Computed values

At the r²SCAN level, Na4CuAuAs2 (C2/m, no. 12) shows a Na-projected mean phonon frequency of 145 cm⁻¹, a Cu-projected mean phonon frequency of 138 cm⁻¹, an Au-projected mean phonon frequency of 76 cm⁻¹ and an As-projected mean phonon frequency of 145 cm⁻¹.